Calculated properties

r2SCAN+rVV10 run on 5-layer stack of MoS2 in AbA BcB CbC AcA CbC stacking, stacking sequence read from the bottom up, capital letters denote anions (remark: not checked against measurements) finished: conduction band minimum at K relative to the top vacuum level = -4.443 eV, fraction of the CBM probability density in layer 1 from the bottom = 0.00 %, fraction of the CBM probability density in layer 2 from the bottom = 0.00 %, fraction of the CBM probability density in layer 3 from the bottom = 0.00 %, fraction of the CBM probability density in layer 4 from the bottom = 100 %, fraction of the CBM probability density in layer 5 from the bottom = 0.00 %
r2SCAN+rVV10 run on van der Waals stack of 5 WSe2 sheets in the order AbA, BcB, AbA, CaC, AbA, stacking sequence read from the bottom up, capital letters denote anions (remark: not checked against measurements) finished: conduction band edge at a fraction 0.56 of the path from Γ to K with respect to the vacuum level above the slab = -3.816 eV, fraction of the CBM probability density in layer 1 from the bottom = 4 %, fraction of the CBM probability density in layer 2 from the bottom = 13 %, fraction of the CBM probability density in layer 3 from the bottom = 31 %, fraction of the CBM probability density in layer 4 from the bottom = 39 %, fraction of the CBM probability density in layer 5 from the bottom = 13 %
HSE06 on r2SCAN+rVV10 geometries run on 5-layer stack of BN in Ab Ca Bc Ca Ac stacking, stacking sequence read from the bottom up, capital letters denote anions (remark: not checked against measurements) finished: conduction band edge at M with respect to the vacuum level above the slab = -1.004 eV, fraction of the CBM probability density in layer 1 from the bottom = 15 %, fraction of the CBM probability density in layer 2 from the bottom = 20 %, fraction of the CBM probability density in layer 3 from the bottom = 24 %, fraction of the CBM probability density in layer 4 from the bottom = 26 %, fraction of the CBM probability density in layer 5 from the bottom = 15 %